Compound	Case	Theory	Closest In···In contact within the cluster [Å]	Minimum distance to surface O atoms [Å]	net Bader charge of the cluster [e]	Hirshfeld-partitioned net spin moment on the supported cluster [μB]	E_adh (vs. isolated cluster at its as-adsorbed geometry, positive if bound) [eV]
cluster of 4 indium atoms on hydroxylated monoclinic HfO2(-111) with terminal and bridging OH densities of 2.3 and 2.3 per nm²	most stable structure that is 3D or stands on the surface	r²SCAN+rVV10	2.78	2.29	0.54	0.0	2.77